Sc2CF2 (space group R-3m)
functional: rVV10
remark: without LO-TO splitting
highest optical phonon frequency at Γ: 651 cm-1

ZnCdSn2P3As (space group P1)
functional: MACE-MPA-0 (machine-learned potential)
remark: without LO-TO splitting
highest optical phonon frequency at Γ: 315 cm-1